θ-TaN (space group P-6m2, #187), O at the N position (O$_\text{N}$), 25% O
functional: LDA
DOS within ~0.4 eV of E$_{F}$: 0.332 states/eV per atom

trigonal GeSi$_{3}$C$_{3}$Sn (space group P3m1, #156)
functional: LDA
DOS within ~0.4 eV of E$_{F}$: 0.131 states/eV per atom

hexagonal Mg$_{2}$Sr (space group P6$_{3}$/mmc, #194), neutral O in an interstitial position (O$_\text{i}$), 36-atom cell
functional: AM05
DOS within ~0.4 eV of E$_{F}$: 0.666 states/eV per atom

SiAl7 (space group P4/mmm)
functional: PBEsol
DOS within ~0.4 eV of E$_{F}$: 0.412 states/eV per atom